Calculations on the Hf self-interstitial in baddeleyite-type HfO₂ (charge +4, atom: Hf with 7 O at 1.96 to 2.36 Å and 1 Hf at 2.67 Å, bonded to the defect's own Hf) with DFT (r2SCAN) yield a ground-state partial charge on hafnium from Bader analysis of 2.54 e and a change in Hf Bader charge relative to the perfect crystal of -0.11 e. Calculations on the gas-phase electron-impact dissociative ionization e + POBr → PO⁺ + Br + 2e with r²SCAN-D4//ωB97X-D3(BJ) (remark: not checked against measurements) yield a 0 K thermochemical threshold energy of 11.84 eV. With r²SCAN+rVV10, we obtain for AlMe2Cl adsorbed on β-Si3N4(0001) with 6.0 Cl and 6.0 NH per nm² (intact molecule, surface coverage 0.67 nm^-2) (remark: at best metastable, as a reacted form is lower in r2SCAN+rVV10) a length of the shortest adsorbate-to-surface Al-Cl bond of 2.85 Å and a largest-magnitude change in Al-Cl bond length on adsorption (signed) of 0.016 Å. With r²SCAN+rVV10, we obtain for Hf₀.₅Zr₀.₅O₂ with the monoclinic P21/c structure, Sm acceptors on 18.8% of the cation sublattice, O-site vacancies (4.69%) providing charge compensation (0 GPa, Hf₁₃Zr₁₃Sm₆O₆₁ quasirandom supercell, single configuration) a mean Z* of Sm of 4.00 e, a mean Z* of Hf of 5.14 e, a mean Z* of Zr of 5.13 e and a mean Z* of O of -2.58 e. With harmonic transition-state theory on optB88-vdW//rev-vdW-DF2, we obtain for the reaction SiH2Br* → SiHBr* + H* on Mo(321) (remark: the same calculation in rev-vdW-DF2 missed its lab check on barriers; the saddle has no imaginary mode on a rigid slab) a lg(k_fwd/s⁻¹) at 200 °C of 12.4, a lg(k_fwd/s⁻¹) at 300 °C of 12.4, a lg(k_fwd/s⁻¹) at 400 °C of 12.4 and a log10 of the reverse reaction rate per site in s⁻¹ at unit coverages and 300 °C of 6.2. Calculations on the surface reaction Al(C₂H₅)₃Cl* + RuCl₃* ⟶ Al(C₂H₅)₂Cl* + Ru(C₂H₅)Cl₃* on the Al-terminated RuAl(100) slab with optB88-vdW//rev-vdW-DF2 (remark: this method puts whole depositions too far uphill; a pose with a barely broken bond is lower; a bond is so stretched that an adsorbate may be little more than its pieces) yield a surface reaction energy ΔE, each adsorbate in its own cell of -0.80 eV. With RPBE on rescaled r²SCAN geometries, we obtain for the Mn-F pair (Mn on Al's site and F off-centre on a vacant Al site) in cubic Al (#225) (supercell of 108 sites, pair distance 4.26 Å, ideal sites 2.82 Å apart, no shared host neighbours, F with 3 neighbouring Al) (remark: the same calculation in r2SCAN missed its lab check on indium's pairs in Cu and Ag; takes r2SCAN's k-mesh correction, which is too large for this functional; may include binding to the vacancy beside F; may not be converged with the k-mesh) an Eb (positive if bound) of -0.061 eV. Calculations on the step along [010] on the Al-ended (100) surface of cubic Ni-Al compound NiAl (#221) (stepped (301) surface, 8.6 Å terraces separated by unreconstructed monolayer-high steps, edge termination favored by PBEsol at the middle of the chemical potential range, least coordinated site Al with 8 neighbors, 0.5 Al atoms per period short of the bulk-plus-terrace count) with r²SCAN+rVV10 on rescaled PBEsol geometries (remark: such dipoles came out smaller than the few measured ones) yield a dipole moment per step-edge period μ_step (positive for a work function decrease) of -0.181 D. Calculations on the reaction [C2H3O2]* + AlMe2(OiPr) → Me* + [C2H3O2]AlMe(OiPr) (AlMe2(OiPr) = isopropoxodimethylaluminium) at a full inhibitor layer of acetic acid (bound by AcOH + OH* → C2H3O2* + H2O; 3.4 per nm²), less one molecule per cell, on amorphous SiO2 with 4.1 OH per nm² (1.45 nm² cell, gas at 10 Pa) with transition-state theory on r²SCAN+rVV10 (remark: not checked against measurements; a higher saddle may lie on the way; an unconfirmed saddle; one patch of a glass that a learned potential made; the slab has a lower form; with estimated vibrations) yield a log10 of the site-normalised net rate (s⁻¹) at 150 °C, parallel reactions not considered of -5.2, a log10 of the site-normalised net rate (s⁻¹) at 250 °C, parallel reactions not considered of -4.1 and a log10 of the site-normalised net rate (s⁻¹) at 350 °C, parallel reactions not considered of -3.9. Calculations on the aqueous cleavage of the Si-Si bond of Si(SiH3)(CH3)(OH)-SiH3 (a cluster model of silicon with carbon) by water (+3 explicit H2O, pure H2O, direct, no adduct) with r²SCAN-D4/SMD//B3LYP-D4 (remark: this method missed its lab check; in ωB97M-V/SMD it lies below a neighboring minimum, so is no barrier from that side) yield a G(TS2, 2 H transfers) − G(separated reactants) at 25 °C of 62.6 kJ mol⁻¹. Calculations on V_O in amorphous In-Ga-Zn-O (In:Ga:Zn = 3:1:1 at. ratio) (168-atom cell, configuration 1) with DFT (r2SCAN) (remark: a learned potential made the glass; not checked against measurements; the RPA puts such levels lower in energy) yield an E_CBM − ε(+2/0), each charge state in its own ground-state site of -0.65 eV. With r²SCAN with spin–orbit coupling, we obtain for θ-CuGa₂ (#123) (r²SCAN geometry) a ρλ along the a axis at constant λ of 8.96 ×10⁻¹⁶ Ω m², a resistivity–mean free path product for transport along c, constant-λ approximation of 13.2 ×10⁻¹⁶ Ω m² and a product of bulk resistivity and electron mean free path ρ0λ (constant λ, conductivity averaged over directions) of 10.0 ×10⁻¹⁶ Ω m².